Calculated properties

Si3Ge:In (P-4m2, [In] = 2.5×10²⁰ cm⁻³, 0.694% of Si sites), ordered alloy, periodic array of neutral dopants, site beside 2 Si and 2 Ge, at the undoped r2SCAN lattice, site symmetry mm2, no spin-orbit coupling / r²SCAN (remark: the same calculation in HSE06 missed its lab check; another form is close in energy, and other methods may prefer it) / rigid-band c-axis hole optical mass of the dopant-free host at the same carrier concentration: 0.314 m_0 / Drude optical mass transverse to c for the rigid valence bands of the undoped host with the same number of holes: 0.319 m_0
P42/mnm SnO2 containing 5.7×10²⁰ F atoms/cm³ in place of 1.04% of the O atoms, neutral dopants in a periodic supercell, undoped r2SCAN lattice parameters, without SOC / r²SCAN (remark: the same calculation in HSE06 missed its lab check) / c-axis optical effective mass of the undoped host at the same electron density in the rigid-band approximation: 0.303 m_0 / free-carrier optical mass for light polarized perpendicular to c (rigid-band host, equal electron concentration): 0.369 m_0